{"compound": "CO2 (one molecule) on free-standing h-BN monolayer with a mono-H-terminated 13-atom pore (the three rings about one B, 9 rim atoms)", "system": "permeation TS", "method": "r2SCAN+rVV10", "calculated Γ–Γ electronic gap with 92 membrane atoms per supercell [eV]": 4.69}
{"compound": "one Si atom on free-standing monolayer h-BN with a divacancy", "system": "permeation TS", "method": "HSE06-D3(BJ) on r2SCAN+rVV10 geometries", "calculated Γ–Γ electronic gap with 70 membrane atoms per supercell [eV]": 2.60}
{"compound": "defect-free freestanding 1H-WSe2 monolayer with one O atom on it", "system": "at its deepest site", "method": "HSE06-D3(BJ) on r2SCAN+rVV10 geometries", "remark": "a lower site may be missing", "calculated Γ–Γ electronic gap with 81 membrane atoms per supercell [eV]": 2.10}